[DFT-PBEsol] NaSmTe2 (R-3m), (11-20) slab, film thickness 9.0 Å: computed electronic band gap = 0.00 eV
[MS-B86bl] BaSnF6 (Fm-3m), neutral F vacancy, 32-atom cell: total magnetization of the cell = 1 μB, largest local magnetic moment (spin contribution) = 0.403 μB
[DFT (r2SCAN)] Pb3S2I2 (C2/m), (001) surface, 16.2 Å film: EA = 3.75 eV
[DFT (r2SCAN)] gallium(II) sulfide (GaS) (Pnnm), (001) slab, film thickness 10.9 Å: mean nearest-neighbour distance = 2.251 angstrom, geometric slab thickness excluding atomic radii = 9.620 angstrom, shortest nearest-neighbor distance = 2.168 angstrom
[optB88-vdW] ScPd4ZnIn2 (Immm): near-Fermi-level density of states (DOS, window half-width ≈ 0.4 eV) = 0.365 states/eV per atom
[r2SCAN-L] TiCu3 (Fm-3m): near-Fermi-level density of states (DOS, window half-width ≈ 0.4 eV) = 0.701 states/eV per atom
[hybrid DFT (HSE06)] Ba4GaTaO8 (Cmmm): E_form = -2.79 eV atom⁻¹
[DFT-PBEsol] V3Fe3Al2 (R3m), neutral vanadium-on-aluminum antisite defect (next to 7 Fe and 7 V), 32-atom supercell, elemental reference states: ΔEf = 0.68 eV
[HISS] TiV2C2 (Immm), (010) slab, film thickness 6.0 Å: computed electronic band gap = 0.00 eV
[DFT (r2SCAN)] Ta3NbC2N2 (P3m1): near-Fermi-level density of states (DOS, window half-width ≈ 0.4 eV) = 0.541 states/eV per atom
[r2SCAN-L] Sc2TiB6 (P6/mmm): near-Fermi-level density of states (DOS, window half-width ≈ 0.2 eV) = 0.275 states/eV per atom
[DFT-PBEsol] Ti3Ir2Si3 (Cmcm), ruthenium substituting for iridium (RuIr), 1/12 substitution: near-Fermi-level density of states (DOS, window half-width ≈ 0.4 eV) = 0.664 states/eV per atom
[hybrid DFT (HSE06)] BeCd3S2Te2 (R3m), (11-20) slab, film thickness 6.3 Å: ionisation energy = 6.09 eV
[DFT-PBEsol] Pb3SSeTe (C2/m), (100) surface, 13.0 Å film: surface energy = 0.35 J/m²
[SG4] SnGeSe2, bismuth substituting for selenium (BiSe) (next to 2 Ge and 1 Sn) in a sheet, 1/16 substitution (remark: doubtful): work function = 3.96 eV
[BLYP] SnSi5C2Ge4 (P3m1), neutral Ge vacancy (site 3 of 4), 36-atom cell, from the pure elements (remark: doubtful: it includes the strain energy of another functional's geometry): ΔEf = 0.71 eV